DFT results

According to DD-PBE0 on HSE06 geometries, a Hf_{Ga} center in zinc-blende gallium(III) arsenide (F-43m) (q = 0, S = 1/2, point group approx. D2) has a sum of As atomic spin populations of 0.23 electrons, a sum of Ga atomic spin populations of 0.20 electrons and a sum of Hf atomic spin populations of 0.58 electrons.